DFT results

1. Pb7S4Se3 in #1, Te_Se (site 2 of 3), 1 in 6: WC (remark: doubtful: it includes the strain energy of another functional's geometry) substitution energy 0.77 eV
2. Na3TeH in P63/mmc, Se substituting for Te, 1 in 6: PET-OMat-S (machine-learned potential) substitution energy -0.11 eV
3. Zr2AuGe2 in #127, Sc_Zr, 1 in 12: optB88-vdW (remark: doubtful: it includes the strain energy of another functional's geometry) substitution energy -0.54 eV
4. V8W in I4/mmm, Nb substituting for V (14-fold site), 1 in 24: BEEF-vdW (remark: doubtful: it includes the strain energy of another functional's geometry) substitution energy 0.23 eV
5. ScBi2SbTe6 in #6, As_Te (site 1 of 6), 1 in 24: r2SCAN+D3(BJ)-ATM (remark: doubtful: it includes the strain energy of another functional's geometry) substitution energy 1.13 eV
6. cubic STO, Br_O, 1 in 24: SevenNet-l3i5+D3(BJ) (machine-learned potential) substitution energy 5.33 eV
7. Sr2CdAsSb in Cmc21, Se substituting for Sb, 1 in 6: LAK (remark: doubtful: it includes the strain energy of another functional's geometry) substitution energy -0.75 eV
8. YbPt3 in Pm-3m, Ir substituting for Pt, 1 in 24: MACE-MPA-0 (machine-learned potential) substitution energy 0.87 eV
9. Co4GaSe8 in #119, S_Se (4-fold site), 1 in 16: HSE06 substitution energy -0.16 eV
10. UNi4Zn in #216, Ga_Zn, 1 in 4: r2SCAN substitution energy -0.17 eV
11. α-GeTe in R3m, Sn substituting for Ge, 1 in 27: MACE-MPA-0 (machine-learned potential) substitution energy -0.30 eV
12. Li2ZnGeS4 in #7, In_Ge, 1 in 4: r2SCAN substitution energy 1.02 eV
13. TiCr2 in #227, Hf_Ti, 1 in 8: r2SCAN substitution energy 0.15 eV
14. Ni3In2Se2 shandite, Fe_Ni, 1 in 12: r2SCAN+rVV10 substitution energy 0.52 eV
15. ZrMoAl6 in #123, Nb_Zr, 1 in 4: r2SCAN+SOC substitution energy 0.10 eV
16. BaRh6Si4 in #187, Pb_Si (9-fold site), 1 in 12: PBEsol substitution energy 3.82 eV